Computed values

In<sub>4</sub>ScY<sub>3</sub>O<sub>12</sub> in Pm, No. 6
functional: rev-vdW-DF2
hole effective mass m<sub>h</sub>* harmonically averaged over directions: 1.440 mₑ

GaCrB<sub>2</sub>O<sub>6</sub> in R-3, No. 148, +0.75% uniaxial strain along [0001]
functional: AK13
remark: doubtful
hole effective mass m<sub>h</sub>* harmonically averaged over directions: 3.420 mₑ